{"formula": "2H-MoSe2", "sg": "P63/mmc", "case": "(0001) surface", "xc": "DFT-r2SCAN", "E_vac − E_VBM [eV]": 5.43}
{"formula": "Bi₂CaS₄", "sg": "R3̄m, no. 166", "case": "(0001) surface plane", "xc": "DFT-r2SCAN", "E_vac − E_VBM [eV]": 6.76}
{"formula": "AlFe₃N₄", "sg": "P4̄m2, no. 115", "case": "(114) surface plane", "xc": "DFT-r2SCAN", "E_vac − E_VBM [eV]": 4.45}
{"formula": "GaAs", "sg": "P42/mnm", "case": "(100) surface", "xc": "DFT-r2SCAN", "E_vac − E_VBM [eV]": 5.27, "expt.": "GaAs (F-43m): ionisation energy 5.66 eV (single crystal, (100) face, S-passivated surface, not clean, UPS)"}